monoclinic Cu(O2)F2 in #12 by r²SCAN+rVV10 -> ⟨q_Bader⟩(Cu) 1.39 e, ⟨q_Bader⟩(O) 0.00 e, ⟨q_Bader⟩(F) -0.69 e
orthorhombic CsLu2CuS4 in #63 by DFT (r2SCAN) -> effective mass of holes in the a direction 0.82 mₑ, hole eff. mass (c direction) 2.3 mₑ, hole eff. mass (b direction) 4.9 mₑ
rhombohedral Fe3Ni2 in #166 by r²SCAN + SOC -> m_L(Ni) with spins along the c direction 0.048 μB, Ni orbital moment for magnetization along the a axis 0.049 μB
orthorhombic Ba3Ag2Au in #65 by DFT (r2SCAN) -> density of states at the Fermi level with spin-orbit coupling 0.87 per eV per atom
KLiCdO2 in C2/m by DFT (r2SCAN) -> K 3p electron count per atom (filled states) 6.0, band center ε_3p − E_VBM of occupied K states -12.71 eV, Cd 4d electron count per atom (filled states) 10, band center ε_4d − E_VBM of occupied Cd states -6.79 eV, O 2p electron count per atom (filled states) 5.3, band center ε_2p − E_VBM of occupied O states -1.31 eV
Fe10GaAl5 in I422 by DFT (r2SCAN) -> Fe 3d electron count per atom (filled states) 6.8, occupied Fe 3d band center relative to the Fermi level -2.66 eV, Ga 4s electron count per atom (filled states) 1.1, occupied Ga 4s band center relative to the Fermi level -7.81 eV, Ga 4p electron count per atom (filled states) 2.8, occupied Ga 4p band center relative to the Fermi level -3.99 eV
Zr2NbC3 in Pnma by DFT (r2SCAN) -> (ρλ)_max (worst transport axis) 17.4 ×10⁻¹⁶ Ω m²
FeCo7Ni2 in P-1 by r²SCAN + SOC -> MCA constant 0.90 MJ/m³, E_MCA 0.061 meV per magnetic atom, anisotropy field B_a 1.2 T, magnetic hardness parameter κ 0.58, theoretical (BH)_max 671 kJ/m³, spin magnetization μ₀M 1.84 T
monoclinic Pm2(CN2)S2 in #12 by DFT (r2SCAN) -> electron density-of-states effective mass 3.2 mₑ, effective density of states at the conduction band edge at 300 K 1.5e+20 cm⁻³, spacing of the two lowest CBs 0.62 eV, effective mass (holes) 1.5 mₑ, m*_DOS,h 4.0 mₑ, effective DOS N_v (T = 300 K) 2e+20 cm⁻³
Ni6B2P in Immm by DFT (r2SCAN) -> abs. cross section per particle volume (small sphere in water, 400–700 nm) 20 μm²/μm³, abs. cross section per particle volume (small sphere in water, 700–1350 nm) 5.4 μm²/μm³
Ca12AgZn6 in Im-3 by DFT (r2SCAN) -> elastic stiffness C11 37.5 GPa, elastic stiffness C12 19.0 GPa, elastic stiffness C44 11.0 GPa
monoclinic ZrAsO4 in #8 by r²SCAN shifted to the HSE06 gap -> threshold energy for direct absorption of 1 per micrometer 5.57 eV, calculated absorption threshold measured from the band-gap energy 0.22 eV, threshold energy for direct absorption of 10 per micrometer 5.66 eV, direct-transition absorption coefficient α(589 nm) 0.00 per μm, maximum theoretical PV efficiency for a 0.5-micrometer-thick absorber (direct absorption only) 0.0 %